{"formula": "indium zinc oxide (amorphous, 5 In per 1 Zn)", "case": "In atom (bonded to 6 O; 3.71 Å from the defect) at an O vacancy with one H 2.8 Å away (charge -1; as H on metal; the missing O was bonded to 2 In and 1 Zn; the metals nearest to the vacant site are In at 1.8 Å, Zn at 1.9 Å, In at 2.5 Å, Zn at 2.7 Å and In at 3.6 Å)", "xc": "r²SCAN", "remark": "not checked against measurements; a learned potential made the glass; it may ionize in a larger cell; metals trap two of the electrons, and in HSE06 such forms are almost never as stable as charge +1; without the cell's charged background, about 0.2 eV higher per unit of positive charge; with the core hole its sign may differ", "initial-state In 1s binding-energy shift (relative to its element's mean in the defect-free film) [eV]": -0.27, "initial-state In 1s binding-energy shift (relative to the same atom without the defect) [eV]": -0.09}
{"formula": "amorphous In-Ga-Zn oxide (In:Ga:Zn = 4:1:1)", "case": "In atom (bonded to 5 O; 3.20 Å from the defect) at an O vacancy holding one H (charge +1; as H on metal; the missing O was bonded to 3 In; nearest metals In at 2.1 Å, In at 2.2 Å, In at 2.2 Å, In at 3.0 Å and In at 3.5 Å)", "xc": "r²SCAN", "remark": "not checked against measurements; a learned potential made the glass; without the cell's charged background, about 0.2 eV higher per unit of positive charge; with the core hole its sign may differ", "initial-state In 1s binding-energy shift (relative to its element's mean in the defect-free film) [eV]": 0.43, "initial-state In 1s binding-energy shift (relative to the same atom without the defect) [eV]": 0.10}
{"formula": "amorphous In-Zn oxide (In:Zn = 1:5)", "case": "In atom (bonded to 5 O; 2.51 Å from the defect) at interstitial H (charge +1; as a hydroxyl; nearest metals Zn at 2.3 Å, Zn at 2.4 Å, In at 2.5 Å, In at 2.7 Å and Zn at 2.9 Å)", "xc": "r²SCAN", "remark": "not checked against measurements; a learned potential made the glass; without the cell's charged background, about 0.2 eV higher per unit of positive charge; with the core hole its sign may differ", "initial-state In 1s binding-energy shift (relative to its element's mean in the defect-free film) [eV]": 0.26, "initial-state In 1s binding-energy shift (relative to the same atom without the defect) [eV]": 0.05}
{"formula": "amorphous In-Ga-Zn oxide (In:Ga:Zn = 3:2:1)", "case": "In atom (bonded to 6 O; 2.71 Å from the defect) at interstitial H (charge +1; as a hydroxyl; nearest metals In at 2.6 Å, In at 2.7 Å, In at 2.7 Å, Ga at 2.8 Å and In at 3.0 Å)", "xc": "r²SCAN", "remark": "not checked against measurements; a learned potential made the glass; without the cell's charged background, about 0.2 eV higher per unit of positive charge; with the core hole its sign may differ", "initial-state In 1s binding-energy shift (relative to its element's mean in the defect-free film) [eV]": 0.10, "initial-state In 1s binding-energy shift (relative to the same atom without the defect) [eV]": 0.19}
{"formula": "amorphous In2O3", "case": "In atom (neighbours O at 2.08, 2.14, 2.26, 2.29 and 2.32 Å; H at 1.85 Å; nearest metal In at 3.04 Å; 1.85 Å from the defect) at an O vacancy holding one H (charge -1; as H on metal; the missing O was bonded to 4 In; nearest metals In at 1.9 Å, In at 2.2 Å, In at 2.4 Å, In at 2.4 Å and In at 3.4 Å)", "xc": "r²SCAN", "remark": "not checked against measurements; a learned potential made the glass; it may ionize in a larger cell; metals trap two of the electrons, and in HSE06 such forms are almost never as stable as charge +1; includes a lasting rearrangement of the glass; without the cell's charged background, about 0.2 eV higher per unit of positive charge; with the core hole its sign may differ", "initial-state In 1s binding-energy shift (relative to its element's mean in the defect-free film) [eV]": -0.07, "initial-state In 1s binding-energy shift (relative to the same atom without the defect) [eV]": 0.31}
{"formula": "a-InGaZnO (In:Ga:Zn = 2:1:3)", "case": "In atom (bonded to 5 O; to 4 O without the defect; 2.52 Å from the defect) at interstitial H (charge -1; as a hydroxyl; nearest metals In at 2.5 Å, In at 2.5 Å, Zn at 2.9 Å, In at 2.9 Å and Zn at 3.0 Å)", "xc": "r²SCAN", "remark": "not checked against measurements; a learned potential made the glass; metals trap two of the electrons, and in HSE06 such forms are almost never as stable as charge +1; includes a lasting rearrangement of the glass; without the cell's charged background, about 0.2 eV higher per unit of positive charge; with the core hole its sign may differ", "initial-state In 1s binding-energy shift (relative to its element's mean in the defect-free film) [eV]": -0.12, "initial-state In 1s binding-energy shift (relative to the same atom without the defect) [eV]": -0.39}
{"formula": "indium zinc oxide (amorphous, 2 In per 1 Zn)", "case": "In atom (bonded to 6 O; 3.69 Å from the defect) at an O vacancy with one H 3.1 Å away (charge -1; as H on metal; the missing O was bonded to 3 In; the metals nearest to the vacant site are In at 1.5 Å, In at 2.1 Å, In at 2.4 Å, Zn at 2.4 Å and In at 3.6 Å)", "xc": "r²SCAN", "remark": "not checked against measurements; a learned potential made the glass; it may ionize in a larger cell; metals trap two of the electrons, and in HSE06 such forms are almost never as stable as charge +1; includes a lasting rearrangement of the glass; without the cell's charged background, about 0.2 eV higher per unit of positive charge; with the core hole its sign may differ", "initial-state In 1s binding-energy shift (relative to its element's mean in the defect-free film) [eV]": -0.11, "initial-state In 1s binding-energy shift (relative to the same atom without the defect) [eV]": -0.08}
{"formula": "amorphous In-Ga oxide (In:Ga = 3:1)", "case": "In atom (bonded to 5 O; 2.83 Å from the defect) at an O vacancy (charge +2; the missing O was bonded to 3 In; nearest metals In at 2.4 Å, In at 2.6 Å, In at 2.8 Å, In at 2.8 Å and Ga at 2.9 Å)", "xc": "r²SCAN", "remark": "not checked against measurements; a learned potential made the glass; without the cell's charged background, about 0.2 eV higher per unit of positive charge; with the core hole its sign may differ", "initial-state In 1s binding-energy shift (relative to its element's mean in the defect-free film) [eV]": 0.17, "initial-state In 1s binding-energy shift (relative to the same atom without the defect) [eV]": 0.25}
{"formula": "a-InGaZnO (In:Ga:Zn = 2:3:1)", "case": "In atom (bonded to 6 O; 3.30 Å from the defect) at an O vacancy with one H 5.5 Å away (charge +1; as H on metal; the missing O was bonded to 1 In and 2 Ga; the metals nearest to the vacant site are Ga at 1.8 Å, Ga at 2.1 Å, In at 2.3 Å, Ga at 2.8 Å and Ga at 3.3 Å)", "xc": "r²SCAN", "remark": "not checked against measurements; a learned potential made the glass; without the cell's charged background, about 0.2 eV higher per unit of positive charge; with the core hole its sign may differ", "initial-state In 1s binding-energy shift (relative to its element's mean in the defect-free film) [eV]": 0.11, "initial-state In 1s binding-energy shift (relative to the same atom without the defect) [eV]": 0.07}
{"formula": "indium zinc oxide (amorphous, 1 In per 2 Zn)", "case": "In atom (bonded to 4 O and 1 H; to 5 O without the defect; 2.33 Å from the defect) at an O vacancy holding one H (charge +1; as H on metal; the missing O was bonded to 2 In and 1 Zn; nearest metals Zn at 1.8 Å, In at 2.0 Å, In at 2.3 Å, In at 3.2 Å and Zn at 3.5 Å)", "xc": "r²SCAN", "remark": "not checked against measurements; a learned potential made the glass; without the cell's charged background, about 0.2 eV higher per unit of positive charge; with the core hole its sign may differ", "initial-state In 1s binding-energy shift (relative to its element's mean in the defect-free film) [eV]": 0.68, "initial-state In 1s binding-energy shift (relative to the same atom without the defect) [eV]": 0.65}
{"formula": "a-InGaZnO (In:Ga:Zn = 10:1:1)", "case": "In atom (bonded to 6 O; 3.28 Å from the defect) at an O vacancy holding one H (charge -1; as H on metal; the missing O was bonded to 4 In; nearest metals In at 2.0 Å, In at 2.0 Å, In at 2.5 Å, In at 2.5 Å and Zn at 3.4 Å)", "xc": "r²SCAN", "remark": "not checked against measurements; a learned potential made the glass; it may ionize in a larger cell; metals trap two of the electrons, and in HSE06 such forms are almost never as stable as charge +1; without the cell's charged background, about 0.2 eV higher per unit of positive charge; with the core hole its sign may differ", "initial-state In 1s binding-energy shift (relative to its element's mean in the defect-free film) [eV]": 0.04, "initial-state In 1s binding-energy shift (relative to the same atom without the defect) [eV]": 0.07}
{"formula": "InGaZnO4 quenched into the amorphous state at 3 K ps⁻¹", "case": "In atom (bonded to 6 O; 3.79 Å from the defect) at an O vacancy holding one H (charge -1; as H on metal; the missing O was bonded to 3 Ga; nearest metals Ga at 1.7 Å, Ga at 2.0 Å, Ga at 2.2 Å, Ga at 3.0 Å and Zn at 3.3 Å)", "xc": "r²SCAN", "remark": "not checked against measurements; a learned potential made the glass; metals trap two of the electrons, and in HSE06 such forms are almost never as stable as charge +1; without the cell's charged background, about 0.2 eV higher per unit of positive charge; with the core hole its sign may differ", "initial-state In 1s binding-energy shift (relative to its element's mean in the defect-free film) [eV]": -0.60, "initial-state In 1s binding-energy shift (relative to the same atom without the defect) [eV]": -0.20}
{"formula": "indium gallium oxide (amorphous, 1 In per 2 Ga)", "case": "In atom (bonded to 5 O and 1 H; to 5 O without the defect; 1.86 Å from the defect) at interstitial H (charge -1; as H on metal; nearest metals In at 1.8 Å, In at 1.9 Å, Ga at 2.6 Å, Ga at 3.0 Å and Ga at 3.1 Å)", "xc": "r²SCAN", "remark": "not checked against measurements; a learned potential made the glass; usually not the lowest form at this charge; includes a lasting rearrangement of the glass; without the cell's charged background, about 0.2 eV higher per unit of positive charge; with the core hole its sign may differ", "initial-state In 1s binding-energy shift (relative to its element's mean in the defect-free film) [eV]": 0.24, "initial-state In 1s binding-energy shift (relative to the same atom without the defect) [eV]": -0.29}
{"formula": "a-InGaZnO (In:Ga:Zn = 5:1:6)", "case": "In atom (bonded to 5 O; 3.82 Å from the defect) at an O vacancy with one H 2.5 Å away (charge -1; as H on metal; the missing O was bonded to 2 In and 2 Zn; the metals nearest to the vacant site are In at 1.6 Å, In at 1.9 Å, In at 2.5 Å, Zn at 2.5 Å and Zn at 2.8 Å)", "xc": "r²SCAN", "remark": "not checked against measurements; a learned potential made the glass; it may ionize in a larger cell; metals trap two of the electrons, and in HSE06 such forms are almost never as stable as charge +1; includes a lasting rearrangement of the glass; without the cell's charged background, about 0.2 eV higher per unit of positive charge; with the core hole its sign may differ", "initial-state In 1s binding-energy shift (relative to its element's mean in the defect-free film) [eV]": 0.40, "initial-state In 1s binding-energy shift (relative to the same atom without the defect) [eV]": 0.12}
{"formula": "a-InGaZnO (In:Ga:Zn = 2:1:1)", "case": "In atom (bonded to 6 O; 2.52 Å from the defect) at interstitial H (charge +1; as a hydroxyl; nearest metals Zn at 2.5 Å, In at 2.5 Å, Ga at 2.7 Å, In at 2.7 Å and In at 2.9 Å)", "xc": "r²SCAN", "remark": "not checked against measurements; a learned potential made the glass; includes a lasting rearrangement of the glass; without the cell's charged background, about 0.2 eV higher per unit of positive charge; with the core hole its sign may differ", "initial-state In 1s binding-energy shift (relative to its element's mean in the defect-free film) [eV]": -0.18, "initial-state In 1s binding-energy shift (relative to the same atom without the defect) [eV]": 0.07}
{"formula": "amorphous In-Ga-Zn oxide (In:Ga:Zn = 3:1:1)", "case": "In atom (bonded to 6 O; 3.57 Å from the defect) at an O vacancy (charge +2; the missing O was bonded to 1 In and 2 Ga; nearest metals Ga at 2.1 Å, Ga at 2.2 Å, In at 2.8 Å, In at 3.4 Å and In at 3.5 Å)", "xc": "r²SCAN", "remark": "not checked against measurements; a learned potential made the glass; without the cell's charged background, about 0.2 eV higher per unit of positive charge; with the core hole its sign may differ", "initial-state In 1s binding-energy shift (relative to its element's mean in the defect-free film) [eV]": 0.17, "initial-state In 1s binding-energy shift (relative to the same atom without the defect) [eV]": 0.21}